According to HSE06 on r²SCAN geometries, an In atom (bonded to 4 O; 3.94 Å from the defect) at an O vacancy with one H 3.2 Å away (charge -1; as H on metal; the missing O was bonded to 4 In; the metals nearest to the vacant site are In at 1.8 Å, In at 1.8 Å, In at 2.4 Å, In at 3.8 Å and In at 3.8 Å) in non-crystalline In-Ga oxide of metal composition In:Ga = 3:1 (remark: such values missed their lab check, which had only other elements; a learned potential made the glass; metals trap two of the electrons, and in HSE06 such forms are almost never as stable as charge +1) has a ¹¹⁵In C_Q of -193 MHz. At the ωB97X-D3(BJ) level, gaseous Mo(PH3)⁻ (sextet, in loosely held pieces, anion of: (phosphine)molybdenum) shows a distance between the molybdenum and phosphorus atoms of 4.329 angstrom.